Relaxed structures from a DFT study of the step N-H* + Hf(NMe2)4 → N-Hf(NMe2)3* + HNMe2 on β-Si3N4(10-10) with 4.5 NH2 and 4.5 NH per nm²

They can include metastable forms, forms that only their symmetry keeps from distorting, and reference structures, such as a clean host or a free molecule. Many lattices were held, and may come from another functional. Learned potentials proposed many of the starting structures, and made any amorphous part.

A slab (6 C, 47 H, 1 Hf, 57 N and 36 Si atoms), relaxed in r2SCAN+rVV10 with the first 48 atoms held:
147
Lattice="11.5584 0 0 -1.5723 11.451 0 0 0 24" pbc="T T F"
H 10.957 0.417 4.75
H 8.768 2.325 4.75
H 6.58 4.234 4.75
H 4.391 6.142 4.75
H 2.203 8.051 4.75
H 0.014 9.96 4.75
H 4.838 0.961 5.909
H 2.649 2.869 5.909
H 0.461 4.778 5.909
H 9.831 6.686 5.909
H 7.642 8.595 5.909
H 5.454 10.504 5.909
Si 10.872 0.317 6.227
Si 8.683 2.225 6.227
Si 6.495 4.134 6.227
Si 4.306 6.042 6.227
Si 2.118 7.951 6.227
Si -0.071 9.859 6.227
N 5.232 0.477 6.705
N 9.247 0.663 6.725
N 3.044 2.386 6.705
N 7.058 2.571 6.725
N 0.855 4.294 6.705
N 4.87 4.48 6.725
N 10.225 6.203 6.705
N 2.681 6.388 6.725
N 8.037 8.111 6.705
N 0.493 8.297 6.725
N 5.848 10.02 6.705
N 9.863 10.205 6.725
N 0.355 1.511 6.929
N 9.725 3.42 6.929
N 7.536 5.328 6.929
N 5.348 7.237 6.929
N 3.159 9.145 6.929
N 0.971 11.054 6.929
Si 1.998 1.187 7.379
Si -0.191 3.095 7.379
Si 9.18 5.003 7.379
Si 6.991 6.912 7.379
Si 4.803 8.82 7.379
Si 2.614 10.729 7.379
Si 6.138 1.516 7.747
Si 3.95 3.425 7.747
Si 1.761 5.333 7.747
Si -0.427 7.242 7.747
Si 8.943 9.15 7.747
Si 6.754 11.059 7.747
N 7.254 0.6 8.695
N 5.061 2.507 8.698
N 2.873 4.412 8.694
N 0.685 6.327 8.692
N 10.061 8.237 8.695
N 7.868 10.142 8.697
N 2.112 1.268 9.105
N -0.069 3.177 9.111
N 9.305 5.09 9.108
N 7.113 6.998 9.11
N 4.926 8.905 9.105
N 2.735 10.809 9.103
Si 3.241 0.35 10.049
Si 1.053 2.261 10.059
Si 10.421 4.171 10.059
Si 8.234 6.08 10.061
Si 6.039 7.986 10.061
Si 3.851 9.888 10.06
Si 7.37 0.726 10.422
Si 5.187 2.636 10.425
Si 2.998 4.533 10.419
Si 0.806 6.459 10.416
Si 10.194 8.356 10.422
Si 7.988 10.263 10.423
N 9.009 0.391 10.904
N 6.822 2.306 10.892
N 4.633 4.214 10.909
N 2.435 6.104 10.877
N 0.272 8.033 10.913
N 9.63 9.933 10.89
N 4.134 1.432 11.032
N 6.957 9.049 11.049
N 4.758 10.967 11.031
N 0.156 1.231 11.142
N 9.526 3.134 11.123
N 1.948 3.33 11.063
N 7.338 5.039 11.119
N -0.231 5.241 11.061
N 5.137 6.955 11.129
N 9.154 7.142 11.058
N 2.957 8.845 11.117
N 0.761 10.771 11.101
Si 10.075 1.561 11.592
Si 7.893 3.464 11.599
Si 5.711 5.382 11.604
Si 3.495 7.27 11.573
Si -0.858 11.108 11.561
Si 1.334 9.221 11.65
H 0.197 4.745 11.835
H 9.562 6.657 11.85
H 2.314 2.86 11.885
H 7.251 8.645 11.929
H 4.284 1.134 11.988
H 4.937 10.662 11.978
N 10.026 1.337 13.314
N 7.822 3.195 13.305
N 5.697 5.164 13.319
N 3.328 6.951 13.265
N 1.246 9.295 13.343
N -0.943 10.941 13.326
H 3.722 3.179 13.415
H 3.888 9.769 13.53
H -1.186 9.975 13.541
H 11.38 0.058 13.633
H 2.47 6.532 13.594
H 9.074 1.404 13.666
H 6.912 3.45 13.683
H 4.812 5.447 13.729
H 10.563 2.047 13.805
H 1.155 2.983 13.828
H 8.529 3.688 13.84
H 6.442 5.663 13.794
H 1.814 8.576 13.779
H 3.743 7.55 13.965
H 4.739 1.893 14.086
H 4.957 11.037 14.184
C 3.831 2.478 14.259
N 2.686 1.611 14.429
C 4.198 10.275 14.449
Hf 1.044 10.987 14.611
C 1.496 2.388 14.699
H 0.67 1.74 15.009
H 4.723 9.542 15.094
N 3.057 10.854 15.106
H 4.006 3.103 15.154
H 1.665 3.105 15.523
H -0.264 8.598 15.799
H 5.782 0.863 16.131
C 5.038 0.07 16.326
N 0.049 10.604 16.35
C -0.449 9.276 16.641
H 4.184 0.541 16.824
H 10.022 9.28 16.83
H 3.923 10.819 17.045
H 1.78 1.059 17.215
C 1.403 0.06 17.453
H 0.033 8.839 17.531
H 0.331 0.155 17.697
H 0.34 11.171 18.371

A slab (6 C, 47 H, 1 Hf, 57 N and 36 Si atoms), relaxed in rev-vdW-DF2 with the first 48 atoms held:
147
Lattice="11.5584 0 0 -1.5723 11.451 0 0 0 24" pbc="T T F"
H 10.957 0.417 4.75
H 8.768 2.325 4.75
H 6.58 4.234 4.75
H 4.391 6.142 4.75
H 2.203 8.051 4.75
H 0.014 9.96 4.75
H 4.838 0.961 5.909
H 2.649 2.869 5.909
H 0.461 4.778 5.909
H 9.831 6.686 5.909
H 7.642 8.595 5.909
H 5.454 10.504 5.909
Si 10.872 0.317 6.227
Si 8.683 2.225 6.227
Si 6.495 4.134 6.227
Si 4.306 6.042 6.227
Si 2.118 7.951 6.227
Si -0.071 9.859 6.227
N 5.232 0.477 6.705
N 9.247 0.663 6.725
N 3.044 2.386 6.705
N 7.058 2.571 6.725
N 0.855 4.294 6.705
N 4.87 4.48 6.725
N 10.225 6.203 6.705
N 2.681 6.388 6.725
N 8.037 8.111 6.705
N 0.493 8.297 6.725
N 5.848 10.02 6.705
N 9.863 10.205 6.725
N 0.355 1.511 6.929
N 9.725 3.42 6.929
N 7.536 5.328 6.929
N 5.348 7.237 6.929
N 3.159 9.145 6.929
N 0.971 11.054 6.929
Si 1.998 1.187 7.379
Si -0.191 3.095 7.379
Si 9.18 5.003 7.379
Si 6.991 6.912 7.379
Si 4.803 8.82 7.379
Si 2.614 10.729 7.379
Si 6.138 1.516 7.747
Si 3.95 3.425 7.747
Si 1.761 5.333 7.747
Si -0.427 7.242 7.747
Si 8.943 9.15 7.747
Si 6.754 11.059 7.747
N 7.255 0.601 8.707
N 5.063 2.508 8.71
N 2.875 4.413 8.707
N 0.686 6.328 8.704
N 10.063 8.238 8.706
N 7.869 10.144 8.708
N 2.112 1.268 9.117
N -0.067 3.179 9.123
N 9.309 5.096 9.12
N 7.116 7.002 9.121
N 4.927 8.909 9.117
N 2.735 10.812 9.115
Si 3.253 0.364 10.074
Si 1.064 2.273 10.083
Si 10.433 4.186 10.083
Si 8.247 6.097 10.084
Si 6.051 8.002 10.084
Si 3.862 9.902 10.084
Si 7.387 0.745 10.44
Si 5.205 2.656 10.444
Si 3.016 4.551 10.439
Si 0.823 6.479 10.435
Si 10.212 8.377 10.441
Si 8.006 10.283 10.441
N 9.032 0.416 10.922
N 6.846 2.332 10.911
N 4.655 4.24 10.935
N 2.458 6.129 10.895
N 0.295 8.059 10.932
N 9.654 9.96 10.906
N 4.147 1.452 11.062
N 1.959 3.351 11.095
N -0.219 5.261 11.095
N 9.169 7.162 11.091
N 6.973 9.066 11.079
N 4.772 10.985 11.06
N 0.18 1.259 11.206
N 9.55 3.162 11.183
N 7.361 5.067 11.176
N 5.159 6.983 11.186
N 2.98 8.873 11.181
N 0.789 10.801 11.171
Si 10.091 1.58 11.648
Si 3.51 7.29 11.627
Si -0.84 11.128 11.622
Si 7.911 3.485 11.654
Si 5.73 5.406 11.66
Si 1.349 9.239 11.712
H 2.306 2.891 11.94
H 0.21 4.758 11.877
H 9.58 6.669 11.889
H 4.273 1.167 12.035
H 7.255 8.667 11.975
H 4.924 10.697 12.027
N 3.317 6.941 13.323
N 10.015 1.33 13.378
N 7.814 3.192 13.368
N 5.703 5.175 13.386
N 1.234 9.289 13.414
N -0.953 10.936 13.394
H 3.732 3.178 13.489
H 2.46 6.484 13.63
H 3.875 9.793 13.579
H -1.188 9.954 13.592
H 11.351 0.047 13.697
H 9.047 1.391 13.716
H 6.89 3.458 13.734
H 4.805 5.467 13.787
H 10.545 2.042 13.892
H 1.177 3.034 13.929
H 8.519 3.688 13.92
H 6.448 5.687 13.868
H 1.764 8.531 13.852
H 3.709 7.544 14.047
H 4.75 1.875 14.167
C 3.842 2.476 14.344
H 4.969 11.046 14.263
N 2.685 1.621 14.529
C 4.198 10.277 14.515
Hf 1.042 10.986 14.696
C 1.504 2.418 14.802
H 0.657 1.779 15.105
H 4.728 9.519 15.142
H 4.03 3.111 15.24
N 3.065 10.85 15.199
H 1.685 3.131 15.64
H -0.241 8.58 15.884
H 5.817 0.833 16.25
C 5.063 0.036 16.436
N 0.053 10.598 16.446
C -0.434 9.26 16.733
H 10.029 9.254 16.924
H 4.212 0.503 16.959
H 3.956 10.758 17.136
H 1.789 1.059 17.324
C 1.407 0.052 17.556
H 0.055 8.823 17.631
H 0.327 0.147 17.801
H 0.345 11.152 18.48

A slab (6 C, 47 H, 1 Hf, 57 N and 36 Si atoms), relaxed in PBEsol with the first 48 atoms held:
147
Lattice="11.5584 0 0 -1.5723 11.451 0 0 0 24" pbc="T T F"
H 10.957 0.417 4.75
H 8.768 2.325 4.75
H 6.58 4.234 4.75
H 4.391 6.142 4.75
H 2.203 8.051 4.75
H 0.014 9.96 4.75
H 4.838 0.961 5.909
H 2.649 2.869 5.909
H 0.461 4.778 5.909
H 9.831 6.686 5.909
H 7.642 8.595 5.909
H 5.454 10.504 5.909
Si 10.872 0.317 6.227
Si 8.683 2.225 6.227
Si 6.495 4.134 6.227
Si 4.306 6.042 6.227
Si 2.118 7.951 6.227
Si -0.071 9.859 6.227
N 5.232 0.477 6.705
N 9.247 0.663 6.725
N 3.044 2.386 6.705
N 7.058 2.571 6.725
N 0.855 4.294 6.705
N 4.87 4.48 6.725
N 10.225 6.203 6.705
N 2.681 6.388 6.725
N 8.037 8.111 6.705
N 0.493 8.297 6.725
N 5.848 10.02 6.705
N 9.863 10.205 6.725
N 0.355 1.511 6.929
N 9.725 3.42 6.929
N 7.536 5.328 6.929
N 5.348 7.237 6.929
N 3.159 9.145 6.929
N 0.971 11.054 6.929
Si 1.998 1.187 7.379
Si -0.191 3.095 7.379
Si 9.18 5.003 7.379
Si 6.991 6.912 7.379
Si 4.803 8.82 7.379
Si 2.614 10.729 7.379
Si 6.138 1.516 7.747
Si 3.95 3.425 7.747
Si 1.761 5.333 7.747
Si -0.427 7.242 7.747
Si 8.943 9.15 7.747
Si 6.754 11.059 7.747
N 7.255 0.602 8.705
N 5.063 2.508 8.706
N 2.876 4.415 8.702
N 0.689 6.329 8.698
N 10.063 8.239 8.701
N 7.872 10.149 8.703
N 2.119 1.27 9.114
N -0.062 3.179 9.119
N 9.311 5.096 9.115
N 7.117 6.999 9.117
N 4.929 8.906 9.115
N 2.739 10.809 9.113
Si 3.246 0.352 10.068
Si 1.06 2.264 10.075
Si 10.428 4.178 10.072
Si 8.241 6.087 10.075
Si 6.046 7.992 10.078
Si 3.856 9.89 10.079
Si 7.377 0.729 10.438
Si 5.192 2.639 10.439
Si 3.003 4.54 10.432
Si 0.81 6.465 10.428
Si 10.199 8.361 10.433
Si 7.993 10.267 10.437
N 9.017 0.396 10.928
N 6.827 2.309 10.914
N 4.637 4.218 10.926
N 2.441 6.111 10.9
N 0.278 8.039 10.921
N 9.635 9.937 10.907
N 4.133 1.437 11.068
N 9.533 3.139 11.141
N 1.948 3.34 11.098
N 7.346 5.045 11.143
N -0.224 5.242 11.096
N 9.165 7.14 11.095
N 6.973 9.041 11.086
N 0.77 10.777 11.137
N 4.768 10.964 11.065
N 0.169 1.235 11.171
N 5.145 6.959 11.156
N 2.965 8.855 11.16
Si 10.085 1.568 11.625
Si 7.901 3.469 11.629
Si 5.717 5.384 11.635
Si 3.502 7.276 11.612
Si -0.851 11.108 11.606
Si 1.332 9.222 11.691
H 0.295 4.682 11.786
H 9.672 6.585 11.797
H 2.384 2.829 11.874
H 7.417 8.529 11.855
H 4.372 1.07 11.992
H 5.027 10.59 11.981
N 7.83 3.202 13.344
N 3.341 6.948 13.312
N 10.052 1.364 13.357
N 5.689 5.149 13.356
N 1.21 9.256 13.387
N -0.976 10.923 13.374
H 3.818 2.893 13.644
H 2.481 6.506 13.634
H 3.784 9.813 13.636
H -1.264 9.951 13.553
H 11.332 0.066 13.655
H 9.097 1.52 13.716
H 6.901 3.478 13.703
H 4.785 5.47 13.734
H 10.654 2.057 13.818
H 6.428 5.675 13.833
H 1.781 8.51 13.801
H 8.531 3.735 13.867
H 1.232 2.884 14.008
H 3.727 7.587 14.01
H 4.74 1.615 14.496
H 4.812 10.992 14.519
C 3.842 2.255 14.558
C 4.07 10.166 14.644
N 2.658 1.449 14.721
Hf 0.934 10.831 14.782
C 1.493 2.274 14.909
H 0.609 1.661 15.171
H 4.628 9.348 15.166
H 3.985 2.955 15.414
N 2.908 10.579 15.377
H 1.639 2.997 15.745
H -0.216 8.297 15.883
N -0.117 10.326 16.455
H 5.546 0.434 16.681
C -0.491 8.958 16.727
C 3.275 11.016 16.704
H 9.971 8.851 16.891
H 1.422 0.788 17.335
H 3.788 10.21 17.279
H 2.386 11.322 17.284
H 0.011 8.563 17.639
C -0.453 11.2 17.552
H 10.012 11.2 17.763
H 0.055 10.893 18.495
